When Cu(111) slab, initially bare, with I surface coverage of 13.7 atoms per square nanometre (lateral cell area of 0.66 nm²) is calculated with r2SCAN+rVV10 (remark: a rebuilt layer, which a real surface needn't reach; r2SCAN+rVV10's magnetism here may be an artefact), the back-bond scission count per cell is 23.

We ran r2SCAN+rVV10 on the dimer-reconstructed Si(100)-(2×1) surface, each dimer atom capped by one H, after uptake of 0.8 HF nm⁻² (lateral cell area of 1.18 nm²) (remark: a rebuilt layer, which a real surface needn't reach) and found that its back-bond scission count per cell is 1.

When initially bare wurtzite ZnO(10-10), after replacing 6.0 O per nm² by S (1.34 nm² cell) is calculated with r2SCAN+rVV10, the back-bond scission count per cell is 0.0.

We ran r2SCAN+rVV10 on the Si0.5Ge0.5(100)-(2×1) surface with one H on each dimer atom, after Cl has replaced 4.9 H per nm² (lateral cell area of 1.23 nm²) (remark: one random arrangement of the alloy) and found that its back-bond scission count per cell is 0.0.

We ran r2SCAN+rVV10 on initially bare monoclinic HfO2(-111), after adsorbing 6.9 HF per nm² (1.31 nm² cell) (remark: a rebuilt layer, which a real surface needn't reach) and found that its back-bond scission count per cell is 6.

We ran r2SCAN+rVV10 on initially bare MgO(100) after substitution of 5.7 O per nm², each by 2 Br (lateral cell area of 1.41 nm²) (remark: a rebuilt layer, which a real surface needn't reach) and found that its back-bond scission count per cell is 8.

When Ru(0001) slab, initially bare, with S surface coverage of 4.0 atoms per square nanometre (lateral cell area of 0.76 nm²) is calculated with r2SCAN+rVV10, the back-bond scission count per cell is 0.0.

We ran r2SCAN+rVV10 on initially bare NiAl(110), after adsorbing 4.3 I per nm² (0.92 nm² cell) and found that its back-bond scission count per cell is 0.0.

When m-ZrO2(-111), initially bare, θ(HBr) = 1.5 nm⁻² (lateral cell area of 1.33 nm²) is calculated with r2SCAN+rVV10, the back-bond scission count per cell is 0.0.

We ran r2SCAN+rVV10 on Ir(111) slab, initially bare, with H surface coverage of 3.9 atoms per square nanometre (lateral cell area of 0.76 nm²) and found that its back-bond scission count per cell is 0.0.

When Pt(111) slab, initially bare, with I surface coverage of 1.2 atoms per square nanometre (lateral cell area of 0.80 nm²) is calculated with r2SCAN+rVV10 (remark: r2SCAN+rVV10's magnetism here may be an artefact), the back-bond scission count per cell is 0.0.

When α-cristobalite SiO2(101) with 4.9 single silanols per nm², after adsorbing 4.9 HCl per nm² (1.63 nm² cell) is calculated with r2SCAN+rVV10, the back-bond scission count per cell is 0.0.

We ran r2SCAN+rVV10 on bare TaN(100) in the cubic structure following chlorine adsorption, 5.2 × 10¹⁴ cm⁻² Cl added (lateral cell area of 0.77 nm²) (remark: r2SCAN+rVV10's magnetism here may be an artefact; the starting surface has a lower form) and found that its back-bond scission count per cell is 0.0.

We ran r2SCAN+rVV10 on initially clean rutile SnO2(110) with 0.8 O atoms per nm² each replaced by 2 Cl atoms (lateral cell area of 1.29 nm²) (remark: sensitive to the slab's thickness) and found that its back-bond scission count per cell is 0.0.

When initially unpassivated, dimerized germanium (100) in the buckled p(2×2) structure, after adsorbing 18.8 oxygen atoms per nm² (lateral cell area of 1.28 nm²) is calculated with r2SCAN+rVV10 (remark: a rebuilt layer, which a real surface needn't reach), the back-bond scission count per cell is 24.

We ran r2SCAN+rVV10 on the initially bare GaN(10-10) surface at HF coverage of 3.0 nm⁻² (lateral cell area of 0.99 nm²) and found that its back-bond scission count per cell is 0.0.